Computed values

PET-OMat-S (machine-learned potential) run on ZnMgO2 in P4/mmm, #123, Al on the Mg site (Al_Mg), site fraction 1/8 finished: ΔE_sub = 1.22 eV
PBE+D3(BJ) run on WSnS3Se in P3m1, #156, Bi on the Se site (Bi_Se), 1-in-4 doping, with -1% equibiaxial strain parallel to (0001) finished: ΔE_sub = 2.00 eV